trigonal Y21Se12Cl2 (space group No. 147), large pair separation by r²SCAN → closest separation of the Cl atom pair 6.738 Å